DFT results

According to hybrid DFT (HSE06), Nb replacing Se in tetragonal magnesium selenate (I-4) (1 in 8) has a substitution energy of -3.68 eV. According to DFT (PBEsol), the (010) surface plane of orthorhombic Ir-Zn-Ga compound Ir3Zn2Ga (Cmmm) (6.4 Å film) has a surface energy of 2.10 J/m².